At the MACE-MPA-0+D3(BJ) (machine-learned potential) level, HfPtSe4 in P2/m (-1.6% biaxial strain in the (100) plane) shows a cell volume per atom of 22.5 Å^3/atom.

At the PBE level, Nb3CrP3 in Cmcm, #63 shows a unit cell dimension a of 3.399 Å, a cell length b of 13.81 Å and a cell length c of 18.58 Å.